Simulation summary

We ran DFT-r2SCAN on SnGeSi4 in Imm2 (remark: without LO-TO splitting) and found that its top optical phonon is 465 cm⁻¹.

We ran DFT (LDA) on rhombohedral InB4N3As2 in R3m and found that its density of states within about 0.2 eV of the Fermi level is 0.074 states/eV per atom.

When orthorhombic WTiO4 in Imm2 is calculated with HSE12, the computed band gap is 0.0 eV.

We ran DFT-HSE06 on BaAgGe in P4/nmm and found that its computed band gap is 0.0 eV.

When orthorhombic CaZr2TeO8 in Cmmm is calculated with r2SCAN+rVV10, the mean electron mass is 0.80 electron masses.

When rhombohedral Na2MnSnI6 in R3 is calculated with DFT-PBEsol (remark: without LO-TO splitting), the top optical phonon is 146 cm⁻¹.

When tetragonal Hf4Co in I4/m (P = 6 GPa) is calculated with DFT-r2SCAN, the density of states within about 0.2 eV of the Fermi level is 0.933 states/eV per atom.

We ran DFT-r2SCAN on Nb5V2 in R-3m and found that its resistivity from phonons at 300 K (in the basal plane) is 41.40 μΩ cm, its resistivity from phonons at 300 K (along c) is 39.00 μΩ cm, its electron-phonon coupling constant λ is 1.331 and its electrons' mean free path at 300 K is 1.745 nm.

When tetragonal AgBPbO4 in I-4 is calculated with DFT-r2SCAN, the energy of formation is -1.3 eV per atom.

We ran DFT-PBEsol on tetragonal BaPtCuGe2 in I-4m2 and found that its volume is 21 Å³ per atom.

We ran DFT-r2SCAN on rhombohedral bismuth ferrite ((0001) biaxial strain, ε = -2%) (remark: without LO-TO splitting) and found that its top optical phonon is 654 cm⁻¹. Experimentally, unstrained BiFeO3 (rhombohedral R3c) has a highest zone-centre phonon of 525 cm⁻¹ (bulk sample, E mode, Raman spectroscopy).

When orthorhombic NaCa2TaO5 in Immm is calculated with DFT-r2SCAN, the hole mass (harmonic mean over directions) is 1.988 m_e.

We ran DFT-PBEsol on monoclinic Co2SbAsSe2 in P2_1 and found that its mean electron mass is 3.05 electron masses.

When triclinic InBi2Te in P-1 is calculated with DFT-PBEsol, the energy of formation is -0.1 eV per atom.

We ran DFT-HSE06 on trigonal BaSnV2O8 in P-3m1 (remark: without LO-TO splitting) and found that its top optical phonon is 1005 cm⁻¹.

When tetragonal HfTiSi in P4/nmm is calculated with PET-OMat-S (machine-learned potential), the energy of formation is -0.7 eV per atom.